Crystal & Space group & Method & Result \\
\hline
Al2SiS & I-42d & r2SCAN & formation energy relative to the convex hull 77 meV/atom; cohesive energy of the solid 4.14 eV atom⁻¹; density ρ 2.19 g/cm^3 \\
TlYMgCl6 & P-31c & r2SCAN+rVV10 & Bader partial charge averaged over Tl sites 0.80 e; Bader partial charge averaged over Y sites 2.18 e; Bader partial charge averaged over Mg sites 1.74 e; Bader partial charge averaged over Cl sites -0.79 e \\
C$_{20}$H$_{28}$N$_6$O$_6$S$_2$ & P$\bar{1}$, triclinic & r2SCAN+rVV10 & conduction-band effective mass 15.00 m_e \\
Ba4AsSe3 & I4/mmm & r2SCAN+rVV10 & Ba–Se nearest-neighbor distance 3.28 Å; Ba–As nearest-neighbor distance 3.30 Å \\
quadruple perovskite TmCu3Mn4O12 & Im-3 & r2SCAN+U & interband ε$_2$ at 3 eV 6.0; interband ε$_2$ at 5 eV 6.3 \\
FeCu$_3$Na$_4$O$_8$ & R$\bar{3}$m, rhombohedral & r2SCAN+U & Cu–O nearest-neighbor distance 2.02 Å; Fe–O nearest-neighbor distance 2.04 Å; Na–O nearest-neighbor distance 2.32 Å \\
SnTl$_2$F$_4$ & P2$_1$/m, monoclinic & r2SCAN & calculated SOC-corrected minimum direct gap 2.79 eV \\
Pt$_2$RhYSi$_2$ & P$\bar{3}$m1, trigonal & r2SCAN & mean atomic volume 16.6 Å3/atom \\
Cu$_2$KRbF$_8$ & I$\bar{4}$, tetragonal & r2SCAN & K NQCC (absolute value) 0.615 MHz; highest-frequency K NQR line 0.307 MHz \\
SnNi$_3$La$_4$ & Pmm2, orthorhombic & r2SCAN & bare plasma frequency ω$_{pl}$ 2.07 eV; √⟨v_F²⟩ 2.29 ×10⁵ m/s; ρ·λ 29.8 ×10⁻¹⁶ Ω m²; lowest Drude plasma frequency 1.66 eV; plasma frequency along the direction where it is highest 2.51 eV; resistivity × MFP along the best axis 19.9 ×10⁻¹⁶ Ω m² \\
CoBO$_3$ & P$\bar{1}$, triclinic & r2SCAN+U shifted to the HSE06 gap & long-wavelength limit of the optical refractive index n$_∞$ 1.92; high-frequency dielectric constant 3.68; real part of the complex refractive index at 589 nm 2.02; optical birefringence (λ → ∞) 0.398; refractive-index anisotropy at 589 nm 0.497; Abbe number 10 \\
Ba2(Se2O5)(SeO3) & P-1 & r2SCAN & C$_{45}$ 2.3 GPa; C$_{46}$ -1.6 GPa; C$_{56}$ -0.2 GPa \\
Pb$_2$Na$_2$Ge$_2$O$_7$ & P$\bar{3}$, trigonal & HSE06 & calculated energy gap 3.70 eV \\
NiCuSe$_2$ & P$\bar{1}$, triclinic & r2SCAN & interband ε$_2$ at 0.5 eV 57; interband ε$_2$ at 0.75 eV 43; interband ε$_2$ at 1 eV 32; interband ε$_2$ at 1.25 eV 25; interband ε$_2$ at 1.5 eV 19; interband ε$_2$ at 2 eV 11 \\
AuPd$_3$Ca$_4$ & P4/mmm, tetragonal & r2SCAN & interband ε$_2$ at 0.5 eV 30; interband ε$_2$ at 0.75 eV 35; interband ε$_2$ at 1 eV 54; interband ε$_2$ at 1.25 eV 35; interband ε$_2$ at 1.5 eV 20; interband ε$_2$ at 2 eV 7.8 \\
Ga$_6$CuIr$_5$ & P2/m, monoclinic & r2SCAN & interband ε$_2$ at 3 eV 13; interband ε$_2$ at 5 eV 7.4 \\